[HISS] monoclinic Ga2O3, O vacancy defect, O site with Ga coordination number 3 and average bond distance 1.91 Å, supercell moment 0 μB for charge +2, 1 μB for charge +1, metastable atomic arrangement for charge +2 (remark: one charge is never the lowest (negative U); one vibration describes it poorly; such values missed their lab check): electron–phonon coupling strength (Huang–Rhys factor) in charge state +2, from the geometry of charge state +1 = 110, effective phonon energy at charge +2, +2/+1 configuration coordinate = 16 meV, effective phonon energy at charge +1, +2/+1 configuration coordinate = 24 meV
[PBEsol on HSE06 geometries] ZnO, F substitutional on O next to a N substitutional on O, charge +1, spin 1/2, about Cs symmetry, nucleus: Zn with 1 N at 1.91 Å and 2 O at 1.92 Å, 1.91 Å from the atom with the most spin (remark: the isotropic part lacks core polarization): isotropic hyperfine coupling constant of ⁶⁷Zn = -23.8 MHz, Zn-67 anisotropic HFCC A_dip (A∥ = A_iso + 2A_dip) = -3.64 MHz
[transition-state theory on rev-vdW-DF2//r2SCAN+rVV10] clean tungsten (110) surface, reaction Hf(NMe2)4 → C8H23HfN4* + H* (by C-H scission; Hf(NMe2)4 = tetrakis(dimethylamido)hafnium) at a full inhibitor layer of pyridine (bound by pyridine → C5H4N* + ½ H2; 4.7 per nm²), less one molecule per cell,, 1.48 nm² surface unit cell, gas-phase pressure of 10 Pa (remark: not checked against measurements; assumes that the H is carried off; the inhibitors move aside, over an unknown barrier; with estimated vibrations): log10(net TOF / s⁻¹) at 150 °C, without competing reactions = -12.3, log10(net TOF / s⁻¹) at 250 °C, without competing reactions = -11.3, log10(net TOF / s⁻¹) at 350 °C, without competing reactions = -10.5
[r²SCAN] In-Ga-Zn oxide (amorphous, 1:3:6 metal atomic ratio), O atom (bonded to 1 In and 3 Zn; 2.82 Å from the defect) at interstitial H (charge -1; as a hydroxyl; nearest metals Zn at 2.4 Å, Zn at 2.4 Å, Zn at 2.6 Å, Ga at 2.7 Å and Ga at 2.8 Å) (remark: not checked against measurements; a learned potential made the glass; metals trap two of the electrons, and in HSE06 such forms are almost never as stable as charge +1; includes a lasting rearrangement of the glass; without the cell's charged background, about 0.2 eV higher per unit of positive charge; with the core hole its sign may differ): initial-state O 1s core-level binding energy shift relative to the O average in the defect-free film = 0.14 eV, O 1s binding energy shift in the initial-state approximation, relative to the same atom without the defect = -0.33 eV
[rev-vdW-DF2//r2SCAN+rVV10] initially bare a-HfO2 with 2.5 HCl adsorbed per nm², reaction HCl(g) → HCl(surface, split or whole), 1.20 nm^2 surface supercell (remark: not checked against measurements; a rebuilt layer, which a real surface needn't reach; one patch of a glass that a learned potential made): mean ΔE_rxn from zero up to this coverage = -1.81 eV, mean energy change of the reaction on going from 0.8 nm⁻² to this coverage = -1.50 eV
[r2SCAN+rVV10] Co(0001) (one adatom), added Co atom (originally bonded to 3 Co) carrying 2 Me2amd (Me2amd = N,N'-dimethylacetamidinate), 1.31 nm^2 surface supercell (remark: a state may be metastable): Bader charge of the Co atom = 0.56 e, total Bader charge on the ligands = -1.09 e, Δz of the Co atom (positive outward) = 0.09 Å, shortest Co-surface bond distance, d_min = 2.26 Å, number of bonds still linking the Co atom to the surface = 4
[PBEsol + Boltzmann transport] Heusler MgNi2In (remark: the same calculation in r2SCAN missed its lab check): resistivity due to electron-phonon scattering at 295 K = 6.11 uOhm cm, resistivity due to electron-phonon scattering at 373 K = 7.84 uOhm cm, resistivity due to electron-phonon scattering at 673 K = 14.5 uOhm cm
[r2SCAN+rVV10] Mo(110)-(2×1) with 0.5 ML of O in threefold hollow sites, surface Mo atom (bonded to O and 10 Mo, and to O of the adsorbate; 1.1 Å below the adsorbate-free surface's top heavy atom) beside intact adsorbed acetone, adsorbed at a surface density of 0.89 × 10¹⁴ per cm²: bond distance R(Mo–O) = 2.06 Å, lower end of the Mo–Mo bond-length range = 2.62 Å, max. Mo-Mo bond distance = 3.18 Å, Mo–O bond length to the adsorbate = 2.19 Å